First-principles data

Task: estimate the PBEsol result for a neutral Si antisite on the Ni site (SiNi) in Ni<sub>2</sub>Si<sub>2</sub>Sm (I4/mmm) (supercell size: 25 atoms).
Answer: D(E) averaged from about 0.4 eV below to about 0.4 eV above E<sub>F</sub> 1.950 states/eV per atom, spin polarisation of the electronic states near the Fermi level 68.23 %, net spin magnetisation per cell 28.25 μB and maximum local spin moment 5.410 μB

Task: estimate the r²SCAN+rVV10 result for the (11-20) face of Al<sub>4</sub>CoCu<sub>2</sub> (R-3m) (5.5 Å thick layer) (remark: doubtful: it includes the strain energy of another functional's geometry).
Answer: surface energy per unit area 1.57 J m-2